Simulation summary

Si(111) whose top-layer Si atoms each carry one H, etch step (*Si)3SiH + H2O(g) + NH3(g) → (*Si)3Si(OH) + H2(g) + NH3(g) (H2O replacing H, with NH3 as the proton's relay), 1.15 nm² supercell / r²SCAN+rVV10 / zero-point correction to the joint adsorption energy of both molecules before they react: 0.15 eV / ZPE(separated products) − ZPE(separated reactants): -0.14 eV
α-cristobalite SiO2(101) with 4.9 single Si-OH groups per nm², reaction O-HfCl3* + H2O + H2O → O-HfCl2(OH)* + HCl + H2O (co-reactant's ligand exchange; following O-H* + HfCl4 → O-HfCl3* + HCl; the grafted Hf is bonded to one O and one OH of the surface), 1.63 nm² supercell / r²SCAN+rVV10 / zero-point correction to the co-adsorption energy of both molecules before reaction: 0.24 eV / ZPE contribution to the overall reaction energy, with reactants and products both at infinite separation: -0.06 eV